{"compound": "InAlN2", "space_group": "Pna21", "system": "(010) surface, 10.0 Å film", "method": "r²SCAN", "remark": "doubtful: it includes the strain energy of another functional's geometry", "surface energy γ [J/m²]": 1.96}
{"compound": "Ni", "system": "(111) surface slab, about 10 Å thick, with gold in place of the outermost nickel", "method": "GGA-PBEsol", "total magnetic moment per atom [μ_B/atom]": 0.38}